r2SCAN+rVV10 predicts that a (100)-oriented surface of MoRuAl4 (Cmmm) (4.5 Å thick film) has a vacuum work function of 4.51 eV.
PBEsol predicts that a (110)-oriented surface of FeCo3 (Pmmm) (6.0 Å thick film) has a surface energy σ of 2.50 J m-2.
PBE+D3(BJ) predicts that antimony incorporated on the molybdenum sublattice (SbMo) in WMoS2Se2 (P-6m2) (substitution level 1/4) (remark: doubtful) has a net μ_spin per cell of 0.188 Bohr magnetons and a maximum local spin moment of 0.045 Bohr magnetons.
LDA predicts that an isolated sheet of MnP2SnSe5S (remark: doubtful: the cell and its end members may not have kept one structure) has a ΔE_mix vs. isostructural 2D MnP2SnS6 and 2D MnP2SnSe6 of 1.128 meV per atom.